r2SCAN run on ordered Rb₀.₅Na₀.₅SiH₃ (Cm, #8) finished: modulus of rigidity = 5.2 GPa, Young's modulus of elasticity = 13 GPa
PBE run on LiAlB4 (P6/mmm) finished: modulus of rigidity = 107 GPa, Young's modulus of elasticity = 252 GPa
r2SCAN run on gadolinium iron cobalt iodide Gd₂FeCoI (P6₃/mmc, #194) finished: modulus of rigidity = 24.5 GPa, Young's modulus of elasticity = 63 GPa
PBE run on Si₃N₄ (R3c, #161) finished: modulus of rigidity = 132 GPa, Young's modulus of elasticity = 331 GPa; vs experimental value: Si3N4 (amorphous): Young's modulus 290 GPa (298 K); Si3N4 (β, P63/m): shear modulus 123 GPa
r2SCAN run on rhenium iron boride Re₂FeB₂ (Immm, #71), non-spin-polarized finished: modulus of rigidity = 181 GPa, Young's modulus of elasticity = 468 GPa
r2SCAN run on Gd₂Bi intermetallic (I4/mmm, #139) finished: modulus of rigidity = 17 GPa, Young's modulus of elasticity = 47 GPa
PBE run on NbAu₂ intermetallic (P6/mmm, #191) finished: modulus of rigidity = 64.5 GPa, Young's modulus of elasticity = 173 GPa
r2SCAN run on thallium copper oxide TlCuO₂ (Cmcm, #63) finished: modulus of rigidity = 11 GPa, Young's modulus of elasticity = 30 GPa
r2SCAN run on yttrium nickel arsenide YNiAs (P6₃/mmc, #194) finished: modulus of rigidity = 56 GPa, Young's modulus of elasticity = 144 GPa
PBE run on thulium platinum boride TmPt₃B (P4mm, #99) finished: modulus of rigidity = 53.6 GPa, Young's modulus of elasticity = 147 GPa
PBE run on rutile CrO₂ (P4₂/mnm, #136) finished: modulus of rigidity = 118 GPa, Young's modulus of elasticity = 302 GPa
PBE run on Pd3Ga (Pnma) finished: modulus of rigidity = 36.3 GPa, Young's modulus of elasticity = 101 GPa
r²SCAN+rVV10 run on ordered Hg₀.₅Zn₀.₅Po (I4̄2d, #122) finished: modulus of rigidity = 14 GPa, Young's modulus of elasticity = 39 GPa
r²SCAN+rVV10 run on gold thallium phosphide Au₂TlP₂ (Cmcm, #63) finished: modulus of rigidity = 29 GPa, Young's modulus of elasticity = 78 GPa
r2SCAN run on EuSiF6 (R-3) finished: modulus of rigidity = 11 GPa, Young's modulus of elasticity = 28 GPa
r²SCAN+rVV10 run on K₃Ag₂Te₂Cl (R3̄m, #166) finished: modulus of rigidity = 15 GPa, Young's modulus of elasticity = 39 GPa
r2SCAN run on MoIrBe (Pnma) finished: modulus of rigidity = 122 GPa, Young's modulus of elasticity = 315 GPa
r2SCAN run on SiO2 (Cc) finished: modulus of rigidity = 24 GPa, Young's modulus of elasticity = 52 GPa; vs experimental value: SiO2 (amorphous): shear modulus 30 GPa (288 K, fibre); SiO2 (amorphous, fused quartz): Young's modulus 70 GPa
r2SCAN run on lithium magnesium oxide Li₄Mg₃O₅ (R3̄m, #166) finished: modulus of rigidity = 100.8 GPa, Young's modulus of elasticity = 238 GPa
r²SCAN+rVV10 run on lithium strontium scandium telluride LiSrScTe₃ (Cmcm, #63) finished: modulus of rigidity = 21.5 GPa, Young's modulus of elasticity = 54.9 GPa
PBE run on scandium iron antimonide Sc₆FeSb₂ (P6̄2m, #189) finished: modulus of rigidity = 45 GPa, Young's modulus of elasticity = 113 GPa
PBE run on beryllium aluminum boride Be₅Al₃B₄ (I4̄2m, #121) finished: modulus of rigidity = 130 GPa, Young's modulus of elasticity = 299 GPa
PBE run on rhenium boride ReB (Cmcm, #63) finished: modulus of rigidity = 112 GPa, Young's modulus of elasticity = 303 GPa
PBE run on lanthanum titanium oxide La₄Ti₃O₁₂ (R3̄, #148) finished: modulus of rigidity = 67 GPa, Young's modulus of elasticity = 175 GPa